DFT results

Crystal  Symmetry  System  Method  Remark  Surface energy [J/m²]
Mg5Pt6Al  Immm  (001) surface, 12.4 Å film  SevenNet-0 (machine-learned potential)  -  1.19
MoCo2  Cmcm  (001) surface, 8.2 Å film  DFT-HSE06  doubtful: it includes the strain energy of another functional's geometry  0.38